{"compound": "Y2RuZn", "space_group": "P4/mmm", "method": "vdW-DF-cx", "density of states within about 0.2 eV of the Fermi level [states/eV per atom]": 0.669}
{"compound": "tetragonal Ag3BaGe", "space_group": "No. 107", "method": "WC", "density of states within about 0.2 eV of the Fermi level [states/eV per atom]": 0.416}
{"compound": "orthorhombic AlAu5", "space_group": "No. 65", "method": "HSE12s", "density of states within about 0.2 eV of the Fermi level [states/eV per atom]": 0.251}
{"compound": "cubic Mn4TiSc", "space_group": "No. 216", "method": "mBEEF", "remark": "doubtful", "density of states within about 0.2 eV of the Fermi level [states/eV per atom]": 0.539, "spin polarisation near the Fermi level [%]": 23.66, "largest spin moment on one atom [μB]": 1.238}
{"compound": "Ti5Ga", "space_group": "Cmmm", "method": "HISS", "density of states within about 0.2 eV of the Fermi level [states/eV per atom]": 0.840}
{"compound": "monoclinic Al3NiCo2", "space_group": "No. 12", "system": "-4.5% biaxial (001) strain at constant perpendicular cell length", "method": "r²SCAN", "density of states within about 0.2 eV of the Fermi level [states/eV per atom]": 0.351, "energy relative to the unstrained cell [meV/atom]": 70.04, "mean in-plane stress, positive in tension [GPa]": -23.60}
{"compound": "trigonal Sn2Ir2Mg", "space_group": "No. 164", "system": "+1.5% biaxial (11-20) strain at constant perpendicular cell length", "method": "r2SCAN+rVV10", "density of states within about 0.2 eV of the Fermi level [states/eV per atom]": 0.385}
{"compound": "orthorhombic Hf3BN2", "space_group": "No. 71", "system": "-1.5% biaxial strain parallel to (001)", "method": "WC", "density of states within about 0.2 eV of the Fermi level [states/eV per atom]": 0.244}